{"formula": "cubic ruthenium aluminide", "sg": "Pm3̄m", "case": "(110)[001] shear at a constant hydrostatic pressure of 4 GPa, other stress components relaxed, stress and strain relative to the hydrostatic state", "xc": "DFT (r2SCAN)", "remark": "run without spin, though a magnetic state lies lower at the highest stress", "separation of the ruthenium–aluminum neighbours most extended by the load when sheared to 17.5% strain [Å]": 2.846}